Computed values

[r2SCAN] trigonal Tl2ZrAs2O8 [P-3]: elastic constant C15 = -1.1 GPa
[HSE06] orthorhombic Rb3IO4 [Imm2]: computed band gap = 3.57 eV